Calculated properties

GFN1-xTB (tight binding) predicts that alpha-Ti (+1.6% biaxial strain parallel to (0001)) (remark: without LO-TO splitting) has a top zone-centre optical mode of 301 cm⁻¹.